DFT results

According to PET-OMAD-S (machine-learned potential), SnMg₈Ge₃ (Pm-3m, no. 221) has a modulus of rigidity (Hill average) of 31.61 GPa, a Young's modulus E in the Hill approximation of 77.55 GPa, a maximum zone-centre vibrational frequency of the computational cell of 307.2 cm-1, a mixing enthalpy with respect to Fm-3m Mg₂Ge and Fm-3m Mg₂Sn of 11.73 meV per atom, a νH of 0.227 and a polycrystalline longitudinal sound velocity of 5.227 km/s.